compound & space group & theory & formation energy [eV/atom] & expt. \\
\hline
BaSn2Cl6 & C2/m & r2SCAN+rVV10 & -1.8 & - \\
CH6CaCl3N3 & Pnma & r2SCAN+rVV10 & -1.0 & - \\
Cr2PdAu6 & C2/m & r2SCAN & -0.1 & - \\
La6In2Ga & P-62m & r2SCAN & -0.5 & - \\
LaYRh2Ga2 & P-3m1 & r2SCAN & -0.9 & - \\
Ba3Ag2PuO9 & P-3m1 & r2SCAN & -2.1 & - \\
PdAgZn4 & F-43m & r2SCAN & -0.2 & - \\
YGa6Al & P4/mmm & r2SCAN & -0.2 & - \\
Cs2KMnF6 & I4/mmm & r2SCAN+U & -3.0 & - \\
Li3CePu2Se6 & C2/m & r2SCAN & -1.8 & - \\
K2Ag2NpTe4 & C2/m & r2SCAN+rVV10 & -0.9 & - \\
Ba6As3N & R-3 & r2SCAN+rVV10 & -1.1 & - \\
K2SO4 & Pnma & r2SCAN & -2.0 & formation enthalpy = -1433 kJ/mol (arcanite, orthorhombic, 298 K) \\
CsTmMnBr6 & P312 & r2SCAN+U+rVV10 & -1.8 & - \\
HfZrNi4In2 & P-6m2 & r2SCAN & -0.4 & - \\
EuThF6 & Cmme & r2SCAN & -4.3 & - \\
C24H36N2O4S2 & P-1 & r2SCAN+rVV10 & -0.2 & - \\
Ba2CuUO6 & I4/mmm & r2SCAN & -2.8 & - \\
Ti4FeCu & P4/mmm & r2SCAN & -0.1 & - \\
Rb2AgCuBr4Cl2 & I4/mmm & r2SCAN+rVV10 & -1.2 & - \\
BiMg30CoO32 & P4/mmm & r2SCAN+U & -2.9 & - \\
LaPt3Sn & I4mm & r2SCAN & -0.9 & - \\
ZrTi3C2 & P-3m1 & r2SCAN & -0.7 & - \\
Sc3Am(BO3)4 & C2 & r2SCAN & -3.2 & - \\